Q: What does G0W0@ωB97X-D3(BJ)//ωB97X-D3(BJ) give for gaseous Mg(SH)2 (name: bis(sulfanyl)magnesium)?
A: The negative of the energy of occupied level 1 relative to vacuum, counted from the highest, degenerate levels grouped is 9.8 eV.

Q: What does r2SCAN give for fcc Al Σ11 (332)[1-10] symmetric tilt grain boundary containing Ti solute (A = 1.12 nm² per solute) (remark: not checked against measurements; may depend on the cell's size)?
A: The surface segregation energy from a substitutional site in bulk Al, solute left at its as-cleaved site (negative if bound) is 0.44 eV.

Q: What does r2SCAN+rVV10 with HSE06 band edges give for an Au dopant on a Mo site (Au_Mo) in 2H-MoTe₂ (space group P6₃/mmc) (remark: spin-orbit coupling matters here, and is left out; less sure for a partly filled d or f shell)?
A: The charge-state transition level (+1/0) referenced to the VBM is 0.43 eV, the charge-state transition level (+1/0) under the CBM is 0.76 eV, the charge-state transition level (0/-1) referenced to the VBM is 0.73 eV and the charge-state transition level (0/-1) under the CBM is 0.46 eV.

Task: estimate the r2SCAN with HSE06 band edges result for an Au dopant on a Zn site (Au_Zn) in ZnMgO₂ (space group Pmc2₁) (ordered alloy, under the most favorable growth conditions for the defect, Δμ_Au = 0 eV and Δμ_Zn = -2.18 eV relative to the elemental phases) (remark: the host itself is unstable; the chemical potentials are unsure; not checked against measurements).
Answer: E_form at the VBM (q = +2) 0.78 eV, E_form at the VBM (q = +1) 1.71 eV, E_form at the VBM (q = 0) 2.91 eV, E_form at the VBM (q = -1) 5.13 eV and formation energy with the Fermi level at midgap 2.91 eV

Q: What does HSE06 give for Zn on Al's site in wurtzite AlN (space group P63mc) (charge 0, spin 1/2, about C3v symmetry, nucleus: N with 4 Al at 1.89 to 1.90 Å, 2.92 Å from the atom with the most spin, mean of 3 alike)?
A: The net p-electron spin within the atom's projector augmented-wave sphere is 0.032 electrons.

Q: What does binary-encounter-Bethe (BEB) theory on G0W0 levels//ωB97X-D3(BJ) give for gaseous Co(CO)2(NO)(NCMe) (name: (acetonitrile)dicarbonyl(nitrosyl)cobalt) (remark: not checked against measurements; spin-contaminated)?
A: The maximum total electron ionization cross section σ_max is 20.4 Å² and the electron ionization (EI) cross-section peak energy is 93 eV.

Task: estimate the harmonic transition-state theory on r2SCAN+rVV10//rev-vdW-DF2 result for the reaction Ir(MeCp)(cod)* → Ir(cyclo[C(CH2)CHCHCHCH])(cod)* + H* on Ir(211) precovered with 5.5 H per nm² (1.82 nm² cell, cod: 1,5-cyclooctadiene) (remark: the same calculation in rev-vdW-DF2 missed its lab check on clean surfaces' barriers; the barrier may be far too high, as the path may not begin at the reactant's lowest pose; any barrier to entering the layer is left out; may be too fast, as any rise to the separated fragments isn't counted).
Answer: log10 of the reactive sticking probability at 300 °C, assuming no blocking by the layer 0.0

Task: estimate the PBEsol + harmonic transition-state theory on rescaled r2SCAN geometries and vibrations result for interstitial He diffusion in Ti₅Si₃ (space group P6₃/mcm) (least favorable direction for diffusion, contained in the (001) plane) (remark: not checked against measurements).
Answer: log₁₀[D(100 °C)/(m² s⁻¹)] -37.6, log₁₀[D(400 °C)/(m² s⁻¹)] -23.2, log₁₀[D(800 °C)/(m² s⁻¹)] -16.5, Arrhenius activation energy E_a of diffusion at 400 °C 2.40 eV and log10 D_0 (D_0 in m²/s, T = 400 °C) -5.2

Q: What does r2SCAN molecular dynamics give for the recoil ejection of Mo from the surface of bare β-Mo2N(001) (kick along the outward normal to the Mo atom, which has 2 Mo-N bonds to the surface and lies 0.43 Å below the highest atom, 1.44 nm² cell at 0 K, one trajectory after a recoil of 7.835 eV)?
A: The ΔE_pot at 162.01 fs is 6.70 eV and the ΔE_pot at 206.92 fs is 6.92 eV.

Q: What does HSE06 give for a C–Zn defect pair (C_O–Zn_Ga) in beta-Ga₂O₃ (charge 0, spin 1/2, on the Ga site with 4 O at a mean 1.84 Å and the O site with 3 Ga at a mean 1.87 Å, about C1 symmetry, nucleus: Ga with 4 O at 1.81 to 2.00 Å, 2.85 Å from the atom with the most spin) (remark: the isotropic part lacks core polarization)?
A: The smallest-magnitude principal value of the ⁶⁹Ga hyperfine tensor is 19.1 MHz, the ⁶⁹Ga A-tensor eigenvalue of intermediate magnitude is 19.4 MHz and the gallium-69 hyperfine parameter along the principal axis of strongest coupling is 23.8 MHz.

Q: What does B3LYP-D4/C-PCM with no outer waters give for the neutral complex [Hg(C₂H₄NO₂)₂(H₂O)₂] in water (distorted octahedral, singlet, ligand bound by 2 amine N and 2 carboxyl O; ligand, in any protonation state: glycinate)?
A: The bond length d(Hg–N) to the amine donor is 2.173 Å, the Hg–O(carboxyl) distance is 2.565 Å and the Hg–OH2 bond length is 2.795 Å.

Task: estimate the r2SCAN+rVV10 result for atomic N adsorbed on zinc-blende ZnS(110), with one H2S for each top Zn, a third of them split into SH and H (coverage 0.82 per nm², reacted: NSH2 (with H2S from the surface, on Zn)) (remark: not checked against measurements; the surface is metastable, as it has a lower form; other products may be lower).
Answer: adsorption energy with surface reaction, referenced to the gas-phase molecule (exothermic negative) -3.39 eV

Task: estimate the r2SCAN on HSE06 geometries result for a Pb dopant on a Hf site (Pb_Hf) in baddeleyite-type HfO₂ (charge +1, spin 1/2, about C1 symmetry, nucleus: O with 2 Hf at 2.05 to 2.16 Å and 1 Pb at 2.10 Å, 2.85 Å from the atom with the most spin).
Answer: ¹⁷O quadrupolar coupling constant C_Q -4.36 MHz and ∫(ρ↑ − ρ↓) dV over the atom's Voronoi cell 0.037 electrons

Task: estimate the PBE0-D3(BJ)/SMD//B3LYP-D4 result for hydrolysis of the Si–O bond in the SiO₂ cluster model SiF₃-OSi(OH)₃ by H2O in aqueous solution (in neat water with 2 additional explicit waters, associative route) (remark: this method missed its lab check; the change with temperature is unreliable).
Answer: lg(k/s⁻¹) per bond from Eyring theory in pure H2O at 80 °C 6.2 and lg(k/s⁻¹) per bond from Eyring theory in pure H2O at 160 °C 5.7

Q: What does r2SCAN on HSE06 geometries give for a F–vacancy defect pair (F_O–Va_Zr) in zircon (ZrSiO₄) (charge 0, spin 1/2, about C1 symmetry, nucleus: O with 1 Si at 1.69 Å and 1 Zr at 2.41 Å, with the most spin) (remark: this charge is never the stable one)?
A: The ¹⁷O quadrupolar coupling constant C_Q is -13.7 MHz and the ∫(ρ↑ − ρ↓) dV over the atom's Voronoi cell is 0.827 electrons.

Q: What does r2SCAN with semicore states give for an O atom (bonded to 1 In and 2 Ga at 1.88 to 2.14 Å) in non-crystalline In-Ga oxide of metal composition In:Ga = 1:5 (defect-free, melt-quenched sample 7) (remark: such values missed their lab check; a learned potential made the glass)?
A: The ¹⁷O quadrupolar coupling constant C_Q is 4.59 MHz.

Task: estimate the rev-vdW-DF2 result for the dissociation of adsorbed H₂O into adsorbed OH and H on the Hf/N-terminated HfN(100) surface (remark: this method missed its lab check).
Answer: forward barrier E_a,fwd, referenced to the adsorbed reactant 0.36 eV and apparent activation barrier, referenced to the gas-phase reactant -0.42 eV

Task: estimate the r2SCAN+rVV10 result for a lone Zn adatom at a square-microfaceted A step on Ru(0001) (remark: this method missed its lab check on metal adatoms; the slab's magnetism may be an artefact).
Answer: E_ads(step foot) relative to the gas-phase atom (negative = exothermic) -2.876 eV

Q: What does r2SCAN give for a N–Ti defect pair (N_O–Ti_In) in bixbyite In₂O₃ (charge +2, C1 symmetry, local vibrational mode: the 2nd highest of 2) (remark: its lab check passed, but had no case like this; may lie within the host's longitudinal optical band)?
A: The harmonic frequency ω is 660 cm⁻¹ and the harmonic LVM frequency (defect nitrogen as ¹⁵N instead of ¹⁴N) is 650 cm⁻¹.

Q: What does r2SCAN+rVV10 give for an ordered monolayer of NbOI₂-type TaOClBr with alternating Cl and Br bridges whose metals pair up across Cl (without the polar distortion, at its own equilibrium lattice) (remark: not checked against measurements; it has no polar well)?
A: The total energy minus that of the polar form is 0.0 meV per 8-atom cell.

Task: estimate the HSE06 result for a Mg–N defect pair (Mg_Al–N_O) in alpha-Al₂O₃ (charge +3, spin 1/2, about C1 symmetry, nucleus: O with 1 N at 1.34 Å and 2 Al at 1.90 to 2.10 Å, 1.34 Å from the atom with the most spin).
Answer: isotropic hyperfine parameter a for ¹⁷O -16.7 MHz, anisotropic ¹⁷O hyperfine coupling constant b (A∥ = a + 2b) -30.4 MHz, ¹⁷O quadrupolar coupling constant C_Q -12.5 MHz, asymmetry of the EFG tensor 0.53, ∫(ρ↑ − ρ↓) dV over the atom's Voronoi cell 0.160 electrons and s-orbital spin population in the atom's PAW sphere 0.003 electrons

Q: What does r2SCAN+rVV10 give for the reaction Zr* + 4 F* + HI(g) → ZrF3I(g) + HF(g) at the added Zr atom (originally bonded to 6 F) on (100) surface of β-ZrF₄ with one ZrF₄ unit added (periodic surface cell, 1.54 nm² in area) (remark: this method missed its lab check on which materials etch)?
A: The overall ΔE per removed atom is 2.34 eV.

Q: What does HSE06 on r2SCAN geometries give for an O atom (bonded to 1 Ga and 2 Zn; 2.79 Å from the defect) at an O vacancy holding one H (charge +1; as H on metal; the missing O was bonded to 1 In, 1 Ga and 1 Zn; nearest metals Ga at 2.1 Å, Zn at 2.1 Å, In at 2.7 Å, Ga at 2.7 Å and Zn at 3.1 Å) in amorphous mixed oxide of indium, gallium and zinc in the atomic proportions 1:4:1 (remark: such values missed their lab check; a learned potential made the glass)?
A: The ¹⁷O quadrupolar coupling constant C_Q is 3.38 MHz.

Q: What does r2SCAN+rVV10//rev-vdW-DF2 give for dissociation of adsorbed Si₂H₆ into 2 adsorbed SiH₃ on the Si-terminated NbSi₂(10-12) surface precovered with 16.3 F per nm² (slab area 1.53 × 10⁻¹⁴ cm² per cell) (remark: not checked against measurements; the surface itself rearranges; it may split as it lands; the layer rearranges into a higher form than its reference, and a lower one may exist; the layer has a lower arrangement that the search missed; may include a further rebuilding of the surface)?
A: The energy change of the surface reaction, each species adsorbed on its own is 1.07 eV.

Q: What does r2SCAN give for interstitial O at the coherent interface of C54 TiSi2(001) with O-terminated α-quartz SiO2(0001) (a single solute atom per 0.59 nm², 1:1 in-plane cell ratio, misoriented by 0.1°, SiO₂ strained -2.9%/-3.4%, shortest axis taken as a and longest as c) (remark: not checked against measurements; an idealized interface, with no sites tried inside the SiO2; the fracture surfaces are metastable; the host has moments that may be an artifact; the conductor would break within itself first; the bare oxygen-rich face may have a lower form)?
A: The free-surface segregation energy (interstitial, bulk TiSi₂ reference, solute on the TiSi₂ fracture face, negative = binding) is -4.14 eV.

Task: estimate the r2SCAN+rVV10 result for the band of the antisymmetric C-H stretch of CH3 bonded to Si (the lower in wavenumber of 2 such; one mode per cell) at the reacting site after the step SiMe3(NMe2) → SiMe3* + NMe2* on bare (0001) surface of β-Si₃N₄ (computational cell 1.5 nm² in area) (remark: not checked against measurements; the product may have lower forms).
Answer: IR intensity per cell with the field normal to the surface 5.0 km/mol

Task: estimate the RPBE on r2SCAN geometries result for interstitial Mo (Moᵢ) in TaN (space group P-62m) (remark: not checked against measurements; may not be converged with the cell's size).
Answer: Mo defect formation energy (reference: elemental bulk Mo) 9.00 eV

Task: estimate the HSE06 ΔSCF on r2SCAN+rVV10 geometries result for a Ge atom (in GeH2; bonded to 2 H, and to 2 O of the surface) of the adsorbed product of the step O-H* + O-GeH3* → (O)2GeH2* + H2 (earlier: Ge2H6 binds at O-H and loses GeH3 as GeH4; GeH3 = germyl) on amorphous SiO2 with 4.1 OH per nm² (coverage 0.69 per nm²) (remark: its lab check passed, but had no case like this; one small patch, and a learned potential made the glass; the surface is metastable, as it has a lower form; a 3p hole stands in for the 3d one; the product may have lower forms).
Answer: BE(Ge 3d5/2) relative to E_vac of the surface prior to adsorption (single-line experimental calibration) 37.90 eV

Task: estimate the r2SCAN result for an Al–N defect pair (Al_Zr–N_O) in ZrHfO₄ (space group Pc) (polar orthorhombic phase, Hf and Zr in alternate (001) planes, charge +1, at a 3-fold site of O, C1 symmetry, local vibrational mode: the only one, mainly a stretch of O-N).
Answer: kinetic energy distribution (KED) fraction for the N atom in the defect 0.49 and fractional contribution to the kinetic energy of the mode from one oxygen atom located 1.43 Å from the defect nitrogen 0.49

Q: What does PBEsol on HSE06 geometries give for a Ta–vacancy defect pair (Ta_Sn–Va_Sn) in tetragonal rutile SnO₂ (charge -2, spin 1/2, about C1 symmetry, nucleus: Sn with 6 O at 2.05 to 2.08 Å, 3.98 Å from the atom with the most spin) (remark: the isotropic part lacks core polarization)?
A: The Fermi contact term of the ¹¹⁹Sn hyperfine interaction is 34.4 MHz and the axial component b of the tin-119 hyperfine tensor (A∥ = A_iso + 2b) is -0.28 MHz.

Task: estimate the HSE06 ΔSCF on r2SCAN+rVV10 geometries result for a surface In atom (bonded to 3 P, and to N of the adsorbate; 0.3 Å below the adsorbate-free surface's top heavy atom) beside intact adsorbed SiMe3(NHSiMe3) on clean InP(110) (θ = 0.68 nm⁻²) (remark: its lab check passed, but had no case like this).
Answer: In 3d5/2 chemical shift referenced to the substrate's own In 3d5/2 line 0.16 eV

Q: What does r2SCAN give for an O atom (bonded to 1 Ga and 3 Zn; 2.77 Å from the defect) at an O vacancy holding one H (charge -1; as H on metal; the missing O was bonded to 1 Ga and 2 Zn; nearest metals Zn at 1.5 Å, Ga at 1.6 Å, Zn at 1.9 Å, Ga at 3.2 Å and Zn at 3.2 Å) in amorphous Ga-Zn oxide (Ga:Zn = 1:2) (remark: such values missed their lab check; a learned potential made the glass; metals trap two of the electrons, and in HSE06 such forms are almost never as stable as charge +1)?
A: The ¹⁷O quadrupolar coupling constant C_Q is -3.66 MHz and the asymmetry η_Q of the quadrupole coupling tensor is 0.45.